Calculated properties

SrLa₂(110) slab [I4/mmm, no. 139], 5.3 Å thick by DFT-PBEsol (remark: doubtful) -> density of states N(E) averaged over approximately E_F ± 0.2 eV 2.250 states/eV per atom
La₂Ti₂SiO₉ [C2/m, no. 12], Mn_Ti (site 1 of 2), substitution level 1/4 by DFT-PBEsol -> total spin magnetic moment of the cell 3 μB, highest spin moment of any atom 2.450 μB
LaInZnTeSe2 [Pm] by MACE-MPA-0 (machine-learned potential) -> cell volume per atom 33.0 Å3/atom
ThPt₂B₂C [I4/mmm, no. 139] by DFT-PBEsol -> heat of formation -0.68 eV atom⁻¹
LaAsS [Pnma, no. 62], As_S×, cell size N_atoms = 48 by DFT-PBEsol -> total spin magnetic moment of the cell 1 μB, highest spin moment of any atom 0.338 μB
InGa3N2As2 [R3m], (11-20) surface, 5.4 Å film by HSE12s+SOC -> theoretical direct band gap 1.313 eV
LaMn₆Sn₄Ge₂(101̄1) slab [P6/mmm, no. 191], 4.1 Å thick by DFT-PBEsol -> net spin moment 1.39 μ_B/atom
L12 trinickel silicide, Mg_Ni, substitution level 1/24 by hybrid DFT (HSE06) -> density of states N(E) averaged over approximately E_F ± 0.4 eV 0.237 states/eV per atom
MgScNiCu [F4̄3m, no. 216] by DFT (LDA) -> density of states N(E) averaged over approximately E_F ± 0.2 eV 0.706 states/eV per atom, Fermi velocity averaged over the Fermi surface 5.170 10⁵ m/s
In5P3As2 [C2], (100) surface, 18.8 Å film by optB88-vdW (remark: doubtful: it includes the strain energy of another functional's geometry) -> surface energy 0.84 J/m²
GaAlSe₃ [R3c, no. 161], Ga_Al×, 30-atom cell, chemical potentials of the pure elements by DFT (r2SCAN) (remark: doubtful) -> ΔE_f 1.12 eV
In6P2As3Sb [P2/m], neutral Sb-on-P antisite, 24-atom cell, from the pure elements by r2SCAN-L (remark: doubtful: it includes the strain energy of another functional's geometry) -> ΔE_f 0.16 eV
C15 Laves phase TaV₂ by optPBE-vdW -> density of states N(E) averaged over approximately E_F ± 0.4 eV 1.391 states/eV per atom
RbVBr3, (10-10) film, about 13 Å thick by BEEF-vdW -> net spin moment 0.60 μ_B/atom
Sc₆CN₂(100) slab [C2/m, no. 12], 13.7 Å thick by HSEsol (remark: doubtful: it includes the strain energy of another functional's geometry) -> surface energy 1.36 J/m²
PdPtSb₂(101̄0) slab [P3̄m1, no. 164], 7.1 Å thick by v2-sregTM -> vacuum work function 4.70 eV
MnCo₅Zn₂ [I4/mmm, no. 139] by PBEsol+DMFT -> largest persistent d-electron local moment in the paramagnet 2.896 μB, maximum equal-time d-shell moment 3.221 μB
CdZn₃Se₂Te₂(010) slab [Cm, no. 8], 6.3 Å thick by DFT-PBEsol -> theoretical direct band gap 1.966 eV
Ba5CaMg4 [P4/mmm] by MACE-MPA-0 (machine-learned potential) -> heat of formation -0.04 eV atom⁻¹
BaMo2O6 [C2/m] by DFT-PBEsol -> heat of formation -2.38 eV atom⁻¹
CaMnF₆ [R3̄, no. 148], Mnᵢ×, 32-atom cell, chemical potentials of the pure elements by hybrid DFT (HSE06) (remark: doubtful: it includes the strain energy of another functional's geometry) -> ΔE_f -3.43 eV
VNbO₄ [C2/m, no. 12] by HISS -> net spin moment 0.33 μ_B/atom
BaSr₂RhO₅(010) slab [Immm, no. 71], 5.9 Å thick by rVV10+SOC -> density of states N(E) averaged over approximately E_F ± 0.2 eV 0.442 states/eV per atom, highest spin moment of any atom 0.472 μB, largest absolute orbital contribution to an atom's magnetic moment 0.035 μB
AlVO4 [F-43m] by DFT-PBEsol -> theoretical largest energy gap near the Fermi level 3.406 eV, theoretical energy gap between occupied and unoccupied states 3.406 eV
Y₂SiSe(112̄0) slab [R3̄m, no. 166], 6.1 Å thick by hybrid DFT (HSE06) -> vacuum work function 3.75 eV
Y2RuNi [Fm-3m], (110) surface, 9.5 Å film by hybrid DFT (HSE06) (remark: doubtful) -> density of states N(E) averaged over approximately E_F ± 0.2 eV 0.564 states/eV per atom
Mg₄YCu [Cmmm, no. 65], Mn_Mg (site 6 of 6), substitution level 1/32 by DFT (r2SCAN) -> density of states N(E) averaged over approximately E_F ± 0.4 eV 0.506 states/eV per atom, spin polarisation of the electronic states near the Fermi level -1.92 %, total spin magnetic moment of the cell 4.116 μB, highest spin moment of any atom 4.361 μB
stannite Cu₂HgSnTe₄, Zn_Hg, substitution level 1/4 by PET-MAD-S 1.6 (machine-learned potential) -> substitution energy -0.68 eV
La₃In₄Ge [I4/mcm, no. 140], Sn_In, substitution level 1/16 by hybrid DFT (HSE06) -> substitution energy -0.54 eV
Sc₃Zn₄Si₂ [P31m, no. 157], Ge_Si, substitution level 1/6 by DFT (r2SCAN) -> substitution energy -0.09 eV
BaRhPdSb₂ [P4/nmm, no. 129] by DFT-PBEsol -> heat of formation -0.78 eV atom⁻¹
Tl₂HgBr₄(110) slab [C2/m, no. 12], 8.4 Å thick by AM05 -> VBM depth below vacuum 6.14 eV